First-principles data

r2SCAN+rVV10 run on otherwise clean Si(001)-2×1, with its top layer of Ge, reaction GeH2* → Ge* + H2(g) (elimination from an adsorbed fragment; the group's H leaves with one of its own H atoms) bridging neighbouring atoms of two dimers in one row (Ge and Ge), 2.36 nm² cell (remark: not checked against measurements; other bonds change too; the surface rearranged as it relaxed) finished: forward activation energy = 1.21 eV, reverse barrier from the adsorbed products = 0.98 eV
rev-vdW-DF2//r2SCAN+rVV10 run on Si(100)-(2×1):Cl with one Cl on each dimer atom, etch step (*Ge)2SiCl2 → the surface without it + SiCl2(g) (SiCl2 leaving; once the site has reacted with 1 Cl2; Ge in place of two of the site's Si neighbours), surface area of 1.18 nm² per cell (remark: r2SCAN+rVV10 missed its lab check on barriers; a lower path may exist; includes the strain of a crowded layer) finished: barrier height = 0.72 eV, reverse barrier from the adsorbed products = 0.25 eV, overall activation barrier including product desorption (maximum energy increase from any state to a subsequent one) = 0.75 eV
HSE06-D3(BJ)//r2SCAN+rVV10 with a ωB97M-V cluster correction run on α-cristobalite SiO2(101) surface with 4.9 single silanols/nm², etch step (*O)3ZrF + HF(g) → (*O)2ZrF2···*OH (HF adding across the Zr-O back bond; Zr in place of the reacting Si atom), simulation cell of 1.63 nm² (remark: r2SCAN+rVV10 missed its lab check on barriers; a lower adsorbed state, with the proton already passed, may exist; a lower path may exist) finished: E_a (from the adsorbed state) = 0.47 eV
optB88-vdW//r2SCAN+rVV10 run on clean Ru(0001) surface, reaction MoOF4 → MoOF3* + F*, A = 1.01 nm² per cell (remark: r2SCAN+rVV10 missed its lab check on barriers; a higher saddle may lie on the way; the adsorbed molecule has a nearly broken bond) finished: activation barrier relative to the adsorbed state = 0.16 eV
optB88-vdW//r2SCAN+rVV10 run on amorphous TiO2 with 4.1 OH per nm², reaction OH* + Hacac → acac* + H2O (Hacac = acetylacetone (enol)), 1.46 nm² cell (remark: r2SCAN+rVV10 missed its lab check on barriers; one patch of a glass that a learned potential made) finished: activation barrier relative to the adsorbed state = 0.01 eV, TS energy relative to separated reactants = -1.18 eV
rev-vdW-DF2//r2SCAN+rVV10 run on H-terminated Ge(100)-(2×1) with one H per dimer atom, reaction Ge-H* + Sn(NMe2)4 → Ge-Sn(NMe2)3* + HNMe2 (ligand exchange on a hydrogen-ended surface), A = 1.28 nm² per surface cell (remark: not checked against measurements) finished: E_a from the adsorbed state = 0.12 eV, transition state energy with respect to the isolated reactants = -0.49 eV, reverse barrier from the adsorbed products = 1.08 eV, effective energy barrier including the desorption step (largest climb from any state to any later state) = 0.21 eV
r2SCAN+rVV10 run on Rh(111) clean surface, reaction RuCp2 → Ru(C5H5)* + C5H5* (dissociative adsorption), A = 0.99 nm² per surface cell (remark: this method missed its lab check on barriers; a barrierless path may exist; a higher saddle may lie on the way; a lower path may exist; crowded by its periodic images; r2SCAN+rVV10's magnetism here may be an artefact; the saddle covers only a later part of the step; the saddle may be that of another motion) finished: forward barrier from the beginning of the reaction path = 0.09 eV, transition state energy with respect to the isolated reactants = -1.86 eV, activation energy for the back reaction = 0.91 eV, energetic span δE, max(E_j − E_i) with state j after state i = 0.09 eV
r2SCAN+rVV10 run on β-Si3N4(0001) surface with 6.0 NH2/nm² and 6.0 NH/nm², reaction N-MoCl4* + NH3 + NH3 → N-MoCl3(NH2)* + NH3·HCl (co-reactant's ligand exchange; following N-H* + MoCl5 → N-MoCl4* + HCl; the grafted Mo is bonded to one N of the surface; one surface proton has also moved), A = 1.50 nm² per surface cell (remark: this method missed its lab check on barriers; the saddle may be that of another motion) finished: E_a from the adsorbed state = 0.97 eV, transition state energy with respect to the isolated reactants = -0.38 eV, reverse activation energy from an intermediate = 0.48 eV